First-principles data

Within HSE06-D3(BJ)//r2SCAN+rVV10, the reaction O-Ge(OEt)3* + NH3 → O-Ge(NH2)(OEt)2* + EtOH (co-reactant's ligand exchange; following O-H* + Ge(OEt)4 → O-Ge(OEt)3* + EtOH; the grafted Ge is bonded to one O of the surface) on α-cristobalite SiO2(101) with 4.9 single silanols per nm² (1.63 nm² cell) is found to have a calculated E_gap (thin slab, incl. surface states, before reaction) of 7.06 eV, an E_HOMO (slab, vs. vacuum, before reaction) of -8.11 eV, a vacuum-aligned lowest empty level of the slab before the surface reaction of -1.05 eV, a calculated gap between the highest occupied and lowest unoccupied levels of the reacted thin slab (surface states included, any gaseous product removed) of 6.61 eV, a vacuum-aligned highest occupied eigenvalue of the slab in the final state without any gas-phase product of -7.75 eV and a lowest unoccupied eigenvalue of the final-state slab (E_vac = 0, any gas-phase product removed) of -1.14 eV.
Within HSE06-D3(BJ)//r2SCAN+rVV10, the etch step (*Si)2SiI2 + I2(g) → (*Si)SiI3 + *SiI (I2 breaking the Si-Si back bond; once the site has reacted with 1 HI) on H/Si(111) at a coverage of one H on every top-layer Si atom (lateral cell size: 1.15 nm²) (remark: its k-points omit Γ, so the gap may be too wide) is found to have a calculated electronic gap of the starting thin slab model, counting surface states of 1.89 eV, a HOMO level of the slab before the etch step (E_vac = 0) of -5.62 eV and a LUMO level of the slab before the etch step (E_vac = 0) of -3.73 eV.
Within HSE06-D3(BJ)//r2SCAN+rVV10, the etch step (*N)2(*NH)Si(OH) + HF(g) + H2O(g) → (*N)2(*NH)SiF + H2O(g) + H2O(g) (HF replacing OH, with H2O as the proton's relay) on β-Si3N4(0001) with 6.0 OH and 6.0 NH per nm² (1.50 nm² cell) (remark: one edge is a state of the slab's back; the surface is metastable, as it has a lower form) is found to have a calculated electronic gap of the starting thin slab model, counting surface states of 5.02 eV, a HOMO level of the slab before the etch step (E_vac = 0) of -7.26 eV, a LUMO level of the slab before the etch step (E_vac = 0) of -2.24 eV, a calculated electronic band gap of the thin slab model at the end of the step, including surface states, with any evolved gas removed of 4.99 eV, a vacuum-aligned highest occupied level of the product slab, free of gaseous products of -7.23 eV and a lowest unoccupied eigenvalue of the reacted slab, referenced to the vacuum level, with no gas-phase products present of -2.23 eV.
Within HSE06-D3(BJ)//r2SCAN+rVV10, the reaction O-H* + SiHMe3 → O-SiMe3* + H2 (first ligand exchange) on hydroxylated α-Al2O3(0001) surface with 15.3 nm⁻² of bridging OH (computational cell spanning 1.37 nm^2) is found to have a calculated E_gap (thin slab, incl. surface states, before reaction) of 5.65 eV, an E_HOMO (slab, vs. vacuum, before reaction) of -6.32 eV, a vacuum-aligned lowest empty level of the slab before the surface reaction of -0.67 eV, a calculated band gap E_g of the thin slab with surface states at the transition-state geometry of 4.47 eV, a calculated gap between the highest occupied and lowest unoccupied levels of the reacted thin slab (surface states included, any gaseous product removed) of 5.06 eV and a vacuum-aligned highest occupied eigenvalue of the slab in the final state without any gas-phase product of -5.77 eV.